[r2SCAN] Mg4Au3Ge (P4/mmm, No. 123) (remark: doubtful): electronic density of states near the Fermi level (within about 0.4 eV) = 0.257 states/eV per atom
[LDA] 1T-ZrTe2 (P-3m1), Sn substituting for Zr, 1 in 9: electronic density of states near the Fermi level (within about 0.4 eV) = 0.385 states/eV per atom
[HSE06] Y2CuSe (R-3m, No. 166), neutral Cu-on-Y antisite defect, 28-atom cell: electronic density of states near the Fermi level (within about 0.4 eV) = 0.570 states/eV per atom
[LDA] MgZr2N3 (Pnma, No. 62), Zn substituting for Mg, 1 in 8: electronic density of states near the Fermi level (within about 0.4 eV) = 0.169 states/eV per atom
[HISS] Fe3Co4 (R-3m), neutral Fe vacancy (next to 7 Co and 1 Fe), 28-atom cell: electronic density of states near the Fermi level (within about 0.4 eV) = 0.168 states/eV per atom, spin polarisation in the vicinity of the Fermi level = 8.80 %, M_tot per cell = 63.38 μ_B, highest spin moment of any atom = 3.347 μ_B
[optB88-vdW] Ti6RhCu (Fmmm, No. 69): electronic density of states near the Fermi level (within about 0.4 eV) = 1.046 states/eV per atom
[HISS] ScNi6P4 (P-6m2, No. 187), neutral P vacancy defect (9-fold site), 33-atom cell: electronic density of states near the Fermi level (within about 0.4 eV) = 0.282 states/eV per atom
[r2SCAN] NiIn3 (P42/mnm): electronic density of states near the Fermi level (within about 0.4 eV) = 0.460 states/eV per atom
[HSE12] Zr3CoGe2 (Pnma, No. 62): electronic density of states near the Fermi level (within about 0.4 eV) = 0.390 states/eV per atom
[HSE06] Hf4CuZn3 (P4/mmm, No. 123), neutral Cu-on-Hf antisite defect (14-fold site), 32-atom cell: electronic density of states near the Fermi level (within about 0.4 eV) = 0.501 states/eV per atom
[r2SCAN] Ra2ScPtO6 (Fm-3m, No. 225), Cl substituting for O, 1 in 24: electronic density of states near the Fermi level (within about 0.4 eV) = 0.514 states/eV per atom
[HSE06] Y4PtGa12 (Im-3m, No. 229), Si substituting for Ga (12-fold site), 1 in 24: electronic density of states near the Fermi level (within about 0.4 eV) = 0.237 states/eV per atom
[r2SCAN] Hf4GaAlN2 (P-6m2, No. 187): electronic density of states near the Fermi level (within about 0.4 eV) = 0.311 states/eV per atom
[HSE06] gamma-TiAl (P4/mmm, No. 123), Hf substituting for Ti, 1 in 16: electronic density of states near the Fermi level (within about 0.4 eV) = 0.601 states/eV per atom
[HSE06] TaMo7N8 (Cm, No. 8): electronic density of states near the Fermi level (within about 0.4 eV) = 0.308 states/eV per atom
[HSE06] Co3NiSi8 (P4/mmm, No. 123), As substituting for Si (next to 2 Co and 2 Ni), 1 in 32: electronic density of states near the Fermi level (within about 0.4 eV) = 0.200 states/eV per atom
[HISS] Cu3Sn (P6_3/mmc, No. 194), Mn substituting for Cu, 1 in 18: electronic density of states near the Fermi level (within about 0.4 eV) = 0.217 states/eV per atom, spin polarisation in the vicinity of the Fermi level = 2.11 %, M_tot per cell = 4.286 μ_B, highest spin moment of any atom = 4.424 μ_B
[r²SCAN+SOC] BaZn2 (Imma, No. 74): electronic density of states near the Fermi level (within about 0.4 eV) = 0.630 states/eV per atom
[HSE06] MgFeSn2O6 (R3), neutral Sn-on-Fe antisite, 40-atom cell: electronic density of states near the Fermi level (within about 0.4 eV) = 0.000 states/eV per atom, M_tot per cell = 12 μ_B, highest spin moment of any atom = 3.558 μ_B
[HSE12] GeSi7 (R-3m), Sb substituting for Ge, under +0.8% of biaxial strain in the (0001) plane ({111} on the underlying cubic axes), 1 in 4: electronic density of states near the Fermi level (within about 0.4 eV) = 0.344 states/eV per atom
[HSE06] WPd7 (I4/mmm), Cu substituting for Pd (next to 8 Pd and 4 W), 14.3% Cu: electronic density of states near the Fermi level (within about 0.4 eV) = 0.645 states/eV per atom
[MS-B86bl] InGa5N3PAs2 (Cm): electronic density of states near the Fermi level (within about 0.4 eV) = 0.124 states/eV per atom
[optB86b-vdW] GaAl2N2As (P1), neutral Cu interstitial, 24-atom cell: electronic density of states near the Fermi level (within about 0.4 eV) = 0.122 states/eV per atom
[r2SCAN] CrNbF6 (P4/mmm, No. 123): electronic density of states near the Fermi level (within about 0.4 eV) = 0.326 states/eV per atom, spin polarisation in the vicinity of the Fermi level = -43.89 %, highest spin moment of any atom = 3.142 μ_B